{"compound": "tetragonal CaAuSi₃", "space_group": "I4mm", "method": "PBEsol", "lowest zone-centre optic mode frequency (negative when imaginary) [cm-1]": 104.4, "phonon resistivity ρph perpendicular to c at room temperature [micro-ohm cm]": 16.97, "e-ph resistivity at room temperature (I ∥ c) [micro-ohm cm]": 59.29, "λep": 0.571, "electron mean free path at room temperature [nm]": 7.297}
{"compound": "orthorhombic Ca₃Te₂Se", "space_group": "Immm", "method": "r2SCAN", "directionally averaged hole effective mass (harmonic mean) [m_e]": 0.378}